PBEsol+DMFT at 600 K with no U on the anions, paramagnetic, from the conductivity under 0.5 eV gives BaCoO6Te (P312) (remark: as a metal, which may be false) a DMFT plasma frequency from the optical conductivity below 0.5 eV of 0.57 eV.